Computed values

At the rev-vdW-DF2 level, C2GeSi2 (Imm2) shows a density of states within about 0.2 eV of the Fermi level of 0.176 states/eV per atom.
According to PBEsol+D3, Al3AsSb2 (P3m1) has a bulk modulus of 61 GPa.
At the GGA-PBE level, FeGeNi2 (P4/mmm) (-2% biaxial strain in the (001) plane) (remark: not the ground state) shows a density of states within about 0.2 eV of the Fermi level of 0.698 states/eV per atom, a mean Fermi velocity of 2.151 10⁵ m/s, a spin polarisation near the Fermi level of -54.95 %, a largest spin moment on one atom of 2.108 μB, an energy relative to the unstrained cell of 8.480 meV/atom and a mean in-plane stress, positive in tension of -5.981 GPa.
At the r2SCAN meta-GGA level, Fe7Ru (P-6m2) (at 8 GPa) (remark: doubtful) shows a change in volume of -2.332 %.
At the PET-OMat-S (machine-learned potential) level, SrZrZn4Sb4 (P2/m) (+1.5% biaxial strain in the (001) plane) shows a volume of 26 Å³ per atom.
At the GGA-PBEsol level, CoFe2Ni (Cmcm) shows a net magnetic moment of 1.9 μB per atom.
At the HSEsol level, ordered Hf0.75Zr0.25O2 (P4/mmm) shows a calculated band gap of 5.0 eV.
At the GGA-PBEsol level, CaO6Sn2Sr (Fm-3m) (remark: without LO-TO splitting) shows a highest zone-center phonon frequency of 833 cm⁻¹.